Computed values

| compound | space group | system | theory | remark | result |
|---|---|---|---|---|---|
| amorphous In-Zn-O with In:Zn = 1:3 | - | O atom (bonded to 1 In and 2 Zn; 3.08 Å from the defect) at an O vacancy holding two H (charge 0; as two H on metals; the missing O was bonded to 4 Zn; nearest metals Zn at 1.7 Å, Zn at 2.0 Å, Zn at 2.5 Å, Zn at 3.1 Å and Zn at 3.4 Å) | LAK on r²SCAN geometries | such values missed their lab check; a learned potential made the glass; includes a lasting rearrangement of the glass | ¹⁷O quadrupolar coupling constant C_Q 5.10 MHz |
| tetragonal zirconium silicate | I41/amd | (P_Si + N_O) complex, spin-1/2 center with charge -1 and roughly C1 symmetry | PBEsol on HSE06 geometries | this charge is never the stable one | summed spin population Σρ(N) 0.00 electrons; summed spin population Σρ(O) 0.19 electrons; summed spin population Σρ(P) 0.01 electrons; summed spin population Σρ(Si) 0.02 electrons; summed spin population Σρ(Zr) 0.77 electrons |